Computed values

| Formula | Space group | Case | Method | Result |
|---|---|---|---|---|
| tin diselenide (SnSe$_2$) | - | 2D slab | DFT (LDA) | calculated band gap 0.70 eV |
| Ga$_3$NAs$_2$ | P3m1, trigonal | +0.5% uniaxial strain along [0001] | DFT-PBE | volume 19.7 Å³/atom |
| bcc nickel | - | at 5 GPa | DFT-PBEsol | density of states within about 0.2 eV of the Fermi level 1.786 states/eV per atom; mean Fermi velocity 2.973 10⁵ m/s |
| NiPd$_3$GeSi$_3$ | Pm, monoclinic | - | DFT (r2SCAN) | volume 14.4 Å³/atom |
| YCuCs$_2$Br$_6$ | Fm$\bar{3}$m, cubic | - | r²SCAN+SOC | lowest optical phonon at the zone centre (negative if imaginary) 26.44 cm⁻¹ |
| dreyerite (bismuth vanadate) | - | +2.4% biaxial strain in the (001) plane | DFT-PBE | energy relative to the unstrained cell 7.353 meV/atom; mean in-plane stress, positive in tension 3.258 GPa |
| ZrHf$_2$GeO$_8$ | Amm2, orthorhombic | - | DFT (LDA) | calculated smallest direct gap 2.753 eV |
| yttrium nickel borocarbide (YNi$_2$B$_2$C) | I4/mmm, tetragonal | +1% biaxial strain in the (001) plane | DFT-PBEsol | density of states within about 0.2 eV of the Fermi level 0.473 states/eV per atom |
| V$_2$In$_2$O$_3$S$_3$ | C2, monoclinic | +0.8% biaxial strain in the (001) plane | DFT-PBE | volume 17.2 Å³/atom |
| BiSbSe$_2$Te | - | 2D slab | r²SCAN+D4 | electron affinity 4.60 eV |
| RuNiGeSi | P21/m | +4.5% biaxial strain in the (010) plane | DFT-PBEsol | volume 14.0 Å³/atom |
| Ni3Ga2Sn2 | Cm | - | DFT-PBE | lattice constant a 11.88 Å; lattice constant b 3.982 Å; lattice constant c 5.086 Å; density 7.936 g/cm³; mean distance to the nearest neighbour 2.510 Å; β of the conventional cell 105.9 ° |